Calculated properties

With HSE06, we obtain for KHI2 (I4/mcm) a lattice constant a of 8.070 Å, a lattice constant c of 8.873 Å, a density of 3.378 g/cm³, a mean distance to the nearest neighbour of 2.363 Å and a mean distance from K to its 8 nearest neighbours of 3.736 Å.

Calculations on a Cl atom occupying an O lattice site (Cl_O) (site 2 of 3) in CsTaP₂O₈ (#12) (on 1 of 24 sublattice sites) with r²SCAN yield a lattice constant a of 8.835 Å, a lattice constant b of 5.313 Å, a lattice constant c of 8.862 Å, a mean distance from the doped site to its nearest neighbour of 2.029 Å and a change in volume per atom of 2.131 %.

With r²SCAN, we obtain for an aluminum substitutional on gallium (AlGa) (next to 1 Fe and 10 Ga) in orthorhombic MnFeGa<sub>12</sub> (Amm2, No. 38) (1 in 24) a lattice constant a of 8.912 Å, a lattice constant b of 7.398 Å, a lattice constant c of 6.508 Å, a mean distance from the doped site to its 11 nearest neighbours of 2.747 Å and a change in volume per atom of 0.039 %.

Calculations on a chlorine substitutional on iodine (ClI) (site 2 of 5) in trigonal CdI<sub>2</sub> (P-3m1, No. 164) (1 in 30) with r2SCAN+D3(BJ) yield a lattice constant a of 4.242 Å, a lattice constant c of 34.55 Å, a mean distance from the doped site to its 3 nearest neighbours of 2.729 Å and a change in volume per atom of -0.818 %.

With r²SCAN, we obtain for a germanium substitutional on titanium (GeTi) in cubic SrTiO<sub>3</sub> (Pm-3m, No. 221) (1 in 8) a lattice constant a of 3.894 Å, a mean distance from the doped site to its 6 nearest neighbours of 1.911 Å and a change in volume per atom of -0.995 %.

Calculations on Fe substituting for Cu (site 1 of 2) in RhCu3 (I4/mmm) (1 in 24) with r²SCAN yield a lattice constant a of 3.675 Å, a lattice constant c of 7.223 Å, a mean distance from the doped site to its 12 nearest neighbours of 2.583 Å and a change in volume per atom of 0.343 %.

With r²SCAN, we obtain for a sulfur substitutional on phosphorus (SP) in orthorhombic BaPd<sub>2</sub>PSb (Fmmm, No. 69) (1 in 6) a lattice constant a of 6.504 Å, a lattice constant b of 6.508 Å, a lattice constant c of 21.07 Å, a mean distance from the doped site to its 4 nearest neighbours of 2.560 Å and a change in volume per atom of 0.266 %.

Calculations on Cl substituting for O (4-fold site) in BaNb4O6 (Cmmm) (1 in 18) with r²SCAN yield a lattice constant a of 6.074 Å, a lattice constant b of 6.061 Å, a lattice constant c of 8.099 Å, a mean distance from the doped site to its 4 nearest neighbours of 2.340 Å and a change in volume per atom of 3.248 %.

With r²SCAN, we obtain for triclinic KIBr<sub>6</sub> (P-1, No. 2) a lattice constant a of 5.435 Å, a lattice constant b of 7.384 Å and a lattice constant c of 8.232 Å.

Calculations on a hafnium substitutional on gallium (HfGa) in alpha-Ga<sub>2</sub>O<sub>3</sub> (R-3c, No. 167) (25% Hf) with r²SCAN yield a lattice constant a of 5.131 Å, a lattice constant c of 14.64 Å, a mean distance from the doped site to its 6 nearest neighbours of 2.129 Å and a change in volume per atom of 15.46 %.

With r²SCAN, we obtain for tetragonal Al<sub>2</sub>CS (I-42d, No. 122) a lattice constant a of 5.015 Å and a lattice constant c of 9.680 Å.

Calculations on Pt2SSe2Te (Cm) with r2SCAN+D3(BJ) yield a lattice constant a of 12.28 Å, a lattice constant b of 3.762 Å, a lattice constant c of 12.68 Å and a β of the conventional cell of 117.5 °.